{"formula": "YZn11", "sg": "I41/amd", "xc": "r2SCAN", "density of states at the Fermi level [per eV per atom]": 0.21}
{"formula": "Pd5BiAs", "sg": "P4/mmm", "xc": "r2SCAN", "density of states at the Fermi level [per eV per atom]": 0.65}